Computed values

Sr2ZrTiO6 (Pm) / AM05 / ε$_∞$ (isotropic average) 3.410 / long-wavelength refractive index n$_∞$ averaged over polarisation directions 1.847
cubic rubidium zirconium bromide Rb$_2$ZrBr$_6$ (Fm-3m) / r2SCAN+D3(BJ) / ε$_∞$ (isotropic average) 3.379 / long-wavelength refractive index n$_∞$ averaged over polarisation directions 1.838 / linear birefringence (e-ray index minus o-ray index) 0.000
tetragonal SiO$_2$ (I-4) / PBEsol / ε$_∞$ (isotropic average) 2.148 / long-wavelength refractive index n$_∞$ averaged over polarisation directions 1.466 / linear birefringence (e-ray index minus o-ray index) 0.002; vs experimental value: SiO2 (amorphous): electronic permittivity 2.25; SiO2 (quartz, P3121): refractive index 1.542 (single crystal, at 589.3 nm, birefringent), size of the birefringence 0.009 (amethyst quartz)
tetragonal copper gold aluminum sulfide CuAuAl$_2$S$_4$ (I-4) / PBEsol (remark: doubtful) / ε$_∞$ (isotropic average) 7.512 / long-wavelength refractive index n$_∞$ averaged over polarisation directions 2.741